Calculated properties

clean Co(0001), O atom (bonded to H and C) of intact adsorbed acetic acid, coverage 1.19 per nm² by r2SCAN ΔSCF on r2SCAN+rVV10 geometries -> BE(O 1s) relative to the Fermi edge with single-line experimental calibration 533.68 eV
B-Ta$_{2}$O$_{5}$, strontium substitutional on tantalum by r2SCAN with HSE06 band edges (remark: the host's gap is unsure; the carriers probably lie mostly on the host's atoms) -> (+/3+) charge transition level above the VBM 0.66 eV, (+/3+) charge transition level below the CBM 4.08 eV, (-/+) charge transition level above the VBM 1.28 eV, (-/+) charge transition level below the CBM 3.46 eV, (3-/-) charge transition level above the VBM 1.79 eV, (3-/-) charge transition level below the CBM 2.95 eV
an O vacancy with added F near the interface of amorphous HfO2 on amorphous In2O3, 2.0 Å into the amorphous HfO2 from interface 1 by HISS (remark: one site in one model; a lower structure may be missing; not checked against measurements) -> energy gain on capture of a free F atom (positive if bound), Fermi level at the a-In$_{2}$O$_{3}$ valence band maximum 2.36 eV, detachment energy of fluorine as a free atom when the Fermi level lies at midgap of amorphous In$_{2}$O$_{3}$ 3.84 eV, energy gain on capture of a free F atom (positive if bound), Fermi level at the a-In$_{2}$O$_{3}$ conduction band minimum 5.32 eV
gas-phase reaction Bi(OiPr)3 → Bi(OH)(OiPr)2 + propene by ωB97M(2)//PBE0-D3(BJ) (remark: not checked against measurements) -> enthalpy change of the reaction at 298 K 65.1 kJ/mol
NH$_{2}$/NH-terminated amorphous Si$_{3}$N$_{4}$ (4.3 NH$_{2}$/nm², 4.3 NH/nm²), reaction N-H* + Ru(EtCp)2 → N-Ru(EtCp)* + EtCpH (Ru(EtCp)2 = bis(ethylcyclopentadienyl)ruthenium) at a full inhibitor layer of pivalic acid (bound by tBuCOOH + NH2* → C5H9O2* + NH3; 3.4 per nm²), 1.16 nm² cell by rev-vdW-DF2//r2SCAN+rVV10 (remark: not checked against measurements; a structure isn't fully relaxed; from a constrained structure, not a true saddle; its edge-sharing tetrahedra may be unusually reactive; one patch of a glass that a learned potential made; the slab has a lower form) -> energy of the transition state with respect to the separated reactants 9.30 eV, activation energy E$_{a}$ referenced to the adsorbed state 9.88 eV, shift of the transition-state energy by the inhibitor, inhibited less uninhibited surface, each at its best site 7.68 eV
hydroxylated m-ZrO$_{2}$($\bar{1}$11) with 4.5 bridging OH/nm², reaction SiMe2(NMe2)2 → SiMe2(NMe2)* + NMe2* (SiMe2(NMe2)2 = bis(dimethylamino)dimethylsilane), 1.33 nm² cell, gas at 10 Pa by transition-state theory on HSE06-D3(BJ)//r2SCAN+rVV10 (remark: r2SCAN+rVV10 missed its lab check on sticking probabilities; a lower path may exist; includes a rearrangement of the surface; the product can fall back, so it assumes a further step that takes 1 s; with estimated vibrations) -> log10 of the net turnover frequency in s⁻¹ at 150 °C, neglecting competing reactions -7.2, log10 of the net turnover frequency in s⁻¹ at 250 °C, neglecting competing reactions -4.4, log10 of the net turnover frequency in s⁻¹ at 350 °C, neglecting competing reactions -5.6, log10 of the net turnover frequency in s⁻¹ at 450 °C, neglecting competing reactions -7.0
cyclopentadiene adsorbed on Mo(321) by rev-vdW-DF2 -> ΔZPE of adsorption -0.03 eV, adsorbate net charge from Bader charge analysis -0.81 e, change in work function due to adsorption of one adsorbate per 1.11 nm² -0.43 eV, top harmonic vibrational frequency of the adsorbed species 3127 1/cm
aqueous equilibrium [Ni(SO4)(H2O)5] + SO4²⁻ ⇌ [Ni(SO4)2(H2O)4]²⁻ + H2O, ligand, in any protonation state: sulfate by ωB97M-V/C-PCM//B3LYP-D4 with no outer waters (remark: the same calculation in ωB97M-V/SMD missed its lab check) -> log K for binding at 25 °C 11.7